Calculated properties

Calculations on a surface Zr atom (bonded to 6 O, and to N of the adsorbate; 1.8 Å below the adsorbate-free surface's top heavy atom; one of 2 alike) beside reacted benzotriazole (split into C6H4N3 (on Zr) and H (on O)) on hydroxylated monoclinic ZrO₂ (-111) facet with 4.5 μ-OH groups per nm² (surface coverage 0.75 nm⁻²) with HSE06 ΔSCF on r²SCAN+rVV10 geometries (remark: its lab check passed, but had no case like this; its calibration, in a metal, may not carry over; other products may be lower; less sure for a transition metal in a compound) yield an EB(Zr 3d5/2) (adsorbate-free surface E_vac = 0, calibrated to one experimental line) of 186.15 eV.